Within HISS, substitutional tin (Sn_Ga) near the interface in an amorphous HfO$_{2}$-on-InGaZnO$_{4}$ stack, both layers amorphous (z = 1.1 Å into a-InGaZnO$_{4}$ (z = 0 at interface 1), bonding neighbors: 5 O) (remark: one site in one model; shallow levels aren't counted; a lower state of another sort isn't counted) is found to have an only stable charge state within the gap of amorphous InGaZnO$_{4}$ of 1 e. F_i near the a-SiO$_{2}$/a-InGaZnO$_{4}$ interface (1.7 Å from interface 2 on the a-InGaZnO$_{4}$ side, q = +1: 1 Ga + 1 Zn neighbours, q = -1: 1 In + 1 Zn neighbours) was studied in r²SCAN (remark: one site in one model; shallow levels aren't counted; its depth differs with its charge), where its only stable charge state within the gap of amorphous InGaZnO$_{4}$ equals -1 e.